## amorphous Si3N4 with NH2 and NH (rearranged configuration), one impact of a neutral 50 eV Ar atom, incidence: normal, impact parameters: 1.12 Å (N, 4.2 Å deep) and 0.41 Å (Si, 5.2 Å deep), slab temperature: 0 K, depth origin: topmost host atom, positive downward
r2SCAN molecular dynamics results
remark: one trajectory, not a mean; a learned potential made the glass
ΔE_pot(t = 380.1 fs): 7.98 eV
ΔE_pot(t = 420.6 fs): 7.23 eV

## Ga2Pd2La (No. 129), at the r2SCAN equilibrium geometry
r2SCAN+SOC results
remark: a lower, magnetic state may exist
v_F (Fermi-surface average): 5.00 ×10⁵ m/s

## wurtzite-structure Al0.75Sc0.25N containing 4.17 at.% magnesium and 4.17 at.% zirconium relative to total cations, zero stress, one Al32Sc12Zr2Mg2N48 special quasirandom structure (SQS)
GGA-PBEsol results
remark: not checked against measurements
lattice constant a: 3.263 Å
unit-cell dimension along the c axis: 4.990 Å

## gaseous SnCl2(OiPr), name: dichloro(isopropoxo)tin
ωB97M-V//ωB97X-D3(BJ) results
Sn(5s) character of the attached electron's orbital at the anion's equilibrium geometry: 31 %
Cl(3p) character of the attached electron's orbital at the anion's equilibrium geometry: 29 %
Sn(5p) character of the attached electron's orbital at the anion's equilibrium geometry: 27 %
O(2p) character of the attached electron's orbital at the anion's equilibrium geometry: 8 %
root-mean-square (RMS) radius of the orbital occupied by the extra electron in the geometry-optimized anion: 2.1 Å

## aqueous equilibrium [Cu(H2O)6]²⁺ + C2H4O7P2⁴⁻ ⇌ [Cu(C2H5O7P2)(OH)(H2O)2]²⁻ + 3 H2O, ligand, in any protonation state: 1-hydroxyethane-1,1-diphosphonate
ωB97M-V/C-PCM//B3LYP-D4 with no outer waters results
remark: the same calculation in ωB97M-V/SMD missed its lab check
log10 of the complex formation constant at 25 °C: 52.0

## 5-atom Ru cluster on TiN(111), with a full layer of O in the places of the next N, and H on one O in three
r2SCAN+rVV10 results
remark: an idealized termination; this method missed its lab check; reactions weren't searched for, so a lower one may exist
ΔE (surface-bond-breaking vs lowest-energy intact configuration): -1.78 eV

## pristine (0001) facet of α-phase Al2O3, surface Al atom (bonded to 3 O, and to Cl of the adsorbate; 0.2 Å above the adsorbate-free surface's top heavy atom; one of 2 alike) beside intact adsorbed SiH2Cl2, at a coverage of 0.73/nm²
HSE06 ΔSCF on r2SCAN+rVV10 geometries results
remark: its lab check passed, but had no case like this; its calibration, in a metal, may not carry over; at best metastable, as a reacted form is lower
Al 2p3/2 XPS binding energy referred to the vacuum level of the surface before adsorption and calibrated to a single measured peak: 78.87 eV

## the aqueous cleavage of the Si-H bond of SiH2F-H by OH⁻, 3 further explicit waters, etchant at 1 mol/L, associative path
ωB97M-V/SMD//B3LYP-D4 results
remark: this method missed its lab check
activation free energy at 25 °C (largest rise from the reactants or any earlier minimum): 59.0 kJ/mol
log10 of the pseudo-first-order Eyring rate constant per bond in s⁻¹ at 25 °C and 1 mol/L etchant: 2.5
log_10 of the per-bond second-order Eyring rate constant (M⁻¹ s⁻¹) at 25 °C in the dilute limit: 6.2

## Si0.5Ge0.5(100) with OH and H coadsorbed at the Si and Ge sites, respectively, of every dimer, on alternate sides of the row, surface Si atom (bonded to 2 Ge, and to 2 O of the adsorbate; 4.3 Å below the adsorbate-free surface's top heavy atom) beside reacted O3 (split into 3 × O (on Si)), at a coverage of 0.82/nm²
r2SCAN+rVV10 results
remark: one random arrangement of the alloy; other products may be lower
distance from Si to its nearest bonded Ge neighbour: 2.34 Å
Si-Ge bond length (max): 2.38 Å
Si–O bond length to the adsorbate: 1.62 Å

## amorphous HfO2 surface bearing 6.7 OH groups per nm², reaction O-H* + MoO2Cl2 → O-MoO2Cl* + HCl (first ligand exchange), surface cell area 1.19 nm²
ωB97M-V//r2SCAN+rVV10 results
remark: not checked against measurements; one patch of a glass that a learned potential made; other bonds change too
energy of the separated products relative to the separated reactants: -0.54 eV
reaction energy ΔE, separated reactants → adsorbed products (before desorption): -1.07 eV
desorption energy of the gaseous product: 0.52 eV

## one F atom replacing one O atom in a-InGaZnO4 at a reduced density of 5.53 g/cm³, parent site O, CN = 4: Ga (1.91 Å), Zn (2.01, 2.03, 2.19 Å)
r²SCAN results
remark: a learned potential made the glass; not checked against measurements; one site in one model
reaction energy ΔE for V_O (charge 0) + ½F2 → filled site (charge +1) with E_F at the conduction band minimum (negative if favourable): -5.17 eV
reaction energy ΔE for V_O (charge +2) + ½F2 → filled site (charge +1) with E_F at the conduction band minimum (negative if favourable): -4.60 eV

## the gas-phase ion-pair formation e⁻ + TiCl4(OH2) → TiCl4⁻ + H2O⁺ + e⁻
ωB97M-V//ωB97X-D3(BJ) results
remark: not checked against measurements
thermodynamic threshold (T = 0 K): 9.69 eV

## GaNi (No. 221), [001](110) slip
RPBE on r2SCAN geometries results
remark: not checked against measurements
unstable stacking fault energy γ_usf with relaxation only normal to the slip plane: 578 mJ/m²

## silicon (001) (clean, 2x1 reconstruction), band of the scissor of PH2 bonded to Si (one mode per cell) at the reacting site after the step PH3(g) → PH2* + H* (at the two atoms of one dimer (bare Si and bare Si)), 2.4 nm² supercell
rev-vdW-DF2 results
remark: not checked against measurements; the product may have lower forms
IR intensity per cell from the dynamic dipole normal to the surface: 1.7 km/mol

## bare Ru(0001) vs. amorphous Si3N4 (4.3 nm⁻² NH2, 4.3 nm⁻² NH), initial uptake of bis(ethylcyclopentadienyl)ruthenium after the inhibitor benzaldehyde (100 Pa; a full layer wherever it stays), 10 Pa precursor partial pressure
transition-state theory on r2SCAN+rVV10 (no better than guessing on published processes) results
remark: this method missed its lab check on sticking probabilities; first steps on ideal surfaces, not a film's selectivity; one patch of a glass that a learned potential made; the slab has a lower form; this approach missed its lab check on selectivity; uptake on Ru(0001) is rough; uptake on Si3N4 is rough
log10 of the ratio of the uptake rate on Ru(0001) to that on Si3N4 at 150 °C: 7.6
log10 of the ratio of the uptake rate on Ru(0001) to that on Si3N4 at 250 °C: 6.1
log10 of the ratio of the uptake rate on Ru(0001) to that on Si3N4 at 350 °C: 5.1

## rhenium at the Σ7 (321)[-111] symmetric tilt grain boundary in body-centered cubic molybdenum, area per solute atom of 0.93 nm²
r²SCAN results
remark: not checked against measurements
surface segregation energy from a substitutional site in bulk Mo, solute left at its as-cleaved site (negative if bound): 0.04 eV

## reaction TiCpCl3(g) + 10 SiHCl3(g) → TiSi2(s) + 7 SiCl4(g) + SiCl2(g) + 5/2 C2H4(g) + H2(g) + 3 HCl(g)
r2SCAN+rVV10//rev-vdW-DF2 results
remark: this method missed its lab check, putting depositions too far uphill
reaction energy without zero-point or thermal corrections: 5.13 eV
ΔG_rxn (200 °C, each gas at 1 bar): 3.42 eV
ΔG_rxn (300 °C, each gas at 1 bar): 3.04 eV
ΔG_rxn (400 °C, each gas at 1 bar): 2.68 eV

## hydroxylated m-ZrO2(-111) slab carrying 4.5 bridging OH per nm², reaction [C4H10O3P]H* + Ru(EtCp)2 → [C4H10O3P]Ru(EtCp)* + EtCpH (Ru(EtCp)2 = bis(ethylcyclopentadienyl)ruthenium) at a full inhibitor layer of butylphosphonic acid (bound by BuPO3H2 + OH* → PC4H10O3* + H2O; 4.5 per nm²), less one molecule per cell,, 1.33 nm² surface unit cell
optB88-vdW//r2SCAN+rVV10 results
remark: not checked against measurements; from a constrained structure, not a true saddle; the reference layer relaxed to a lower form
ΔE_TS (vs. separated reactants): 1.60 eV
energy barrier with respect to the adsorbed state: 2.89 eV

## BNB adsorbed on the Ir(211) surface
rev-vdW-DF2 results
remark: this method missed its lab check
formation energy taking BH3(g), NH3(g) and H2(g) as reference states: -3.62 eV

## Nb (Im-3m), B on Nb's site
RPBE results
remark: not checked against measurements
defect formation energy relative to the lowest-energy B site: 1.42 eV

## wurtzite GaN containing 33.3 at.% scandium relative to total cations, (0001) monodomain film, in-plane biaxial strain +3%, a single quasi-random Ga32Sc16N48 configuration
LDA results
remark: not checked against measurements
piezoelectric stress constant e33: 3.03 C/m²
piezoelectric stress constant e31: -0.46 C/m²
piezoelectric stress constant e15: -0.13 C/m²
effective piezoelectric stress coefficient e31,f of a clamped film: -2.59 C/m²

## the gas-phase dissociation MoH2Cl4 → MoHCl4 + H
CCSD(T)//ωB97X-D3(BJ) results
remark: not checked against measurements; some of this molecule's thresholds have a large triples correction; the neutral has a lower form
ΔE_diss(0 K): 1.58 eV

## aqueous cleavage of the Ge-Ge bond of GeH3-GeH3 (a cluster model of germanium) by F⁻, 3 additional explicit water molecules, 1 M etchant, direct pathway without adduct formation
LC-ωPBE-D3(BJ)/SMD//B3LYP-D4 results
remark: this method missed its lab check; ωB97M-V's barriers for Ge and SiGe are far above those from measured etch rates
activation free energy at 25 °C (largest rise from the reactants or any earlier minimum): 165.5 kJ/mol
log10 of the pseudo-first-order Eyring rate constant per bond in s⁻¹ at 25 °C and 1 mol/L etchant: -16.2

## wurtzite ZnO (P63mc), N on O's site next to N on O's site, in its lowest form at each charge
HSE results
remark: not checked against measurements
lowest principal value of the elastic dipole tensor for q = +2, E_F = E_VBM (positive = expansive): 10.8 eV
elastic dipole tensor, middle principal component, q = +2, E_F at VBM, positive if the defect expands the lattice: 13.7 eV
largest elastic dipole eigenvalue at charge +2, Fermi energy at the valence-band maximum (positive if the lattice expands): 14.6 eV

## Pt2YSi2 (No. 129), at the r2SCAN equilibrium geometry
r2SCAN+SOC results
ρ₀λ product along a (constant mean free path approximation): 11.0 ×10⁻¹⁶ Ω m²
product of bulk resistivity and electron mean free path for current along c, with constant mean free path: 27.9 ×10⁻¹⁶ Ω m²
ratio λ/⟨σ⟩ of mean free path to direction-averaged conductivity (constant λ): 13.8 ×10⁻¹⁶ Ω m²

## wurtzite AlN containing 16.7 at.% yttrium relative to total cations, stress-free, single Al40Y8N48 special quasirandom structure, lowest-barrier path found without constraints for polarization reversal in 48 formula units
LDA results
remark: not checked against measurements
polarization switching barrier: 63.1 meV per formula unit

## rutile TiO2 with 1 Ga for Ti and 1 Ta for Ti in 16 formula units, lowest arrangement found, stress-free, space group Fmmm
GGA-PBEsol results
remark: not checked against measurements; its symmetry isn't settled; a negative frequency is imaginary
lowest zone-center optical phonon frequency of the 48-atom cell without LO-TO splitting: -10 cm-1
highest optical phonon frequency at q = 0 (48-atom cell, no non-analytical correction): 814 cm-1

## the gas-phase dissociative electron attachment e⁻ + HfCl(NH2)3 → HfCl(NH2)2 + NH2⁻
PBE0-D3(BJ)//ωB97X-D3(BJ) results
remark: not checked against measurements
thermodynamic threshold (T = 0 K): 3.94 eV

## the gas-phase dissociative electron attachment e⁻ + W(OH)2 → W(OH) + OH⁻
ωB97M-V//ωB97X-D3(BJ) results
remark: not checked against measurements; a ground state's spin is unsure
thermodynamic threshold (T = 0 K): 3.73 eV

## reaction 1/2 [RuF5]2(g) + 5/2 H2(g) → Ru(s) + 5 HF(g)
RPBE//rev-vdW-DF2 results
remark: this method missed its lab check, putting depositions too far uphill
reaction energy without zero-point or thermal corrections: -3.54 eV
ΔG_rxn (200 °C, each gas at 1 bar): -4.77 eV
ΔG_rxn (300 °C, each gas at 1 bar): -5.09 eV
ΔG_rxn (400 °C, each gas at 1 bar): -5.39 eV

## α-cristobalite SiO2(101) with a single-silanol density of 4.9 × 10^14 cm⁻², etch step (*O)SiF3 + HCl(g) → *OH + SiClF3(g) (HCl breaking the last Si-O back bond; once the site has reacted with 2 HF), surface unit cell of 1.63 nm²
r2SCAN+rVV10 results
d(O–H) of the new bond in the product: 0.98 Å

## a single Au adatom at a B step (with a triangular microfacet) of Au(111)
r2SCAN+rVV10 results
total-energy difference, adatom at the base of the step minus adatom on the terrace: -0.717 eV